{"compound": "GaS", "system": "free-standing 2D crystal", "method": "MS2", "electron affinity [eV]": 3.6}
{"compound": "WMoS4", "system": "sheet, -1% uniaxial strain in its plane, at right angles to a shortest lattice vector", "method": "DFT (PBEsol)", "electron affinity [eV]": 4.0}
{"compound": "TiSSe", "system": "free-standing 2D crystal, on the lattice of ZrSSe", "method": "DFT (PBEsol)", "remark": "doubtful", "electron affinity [eV]": 5.4}
{"compound": "GeSSe", "system": "free-standing 2D crystal", "method": "DFT (PBE)", "remark": "doubtful", "electron affinity [eV]": 5.9}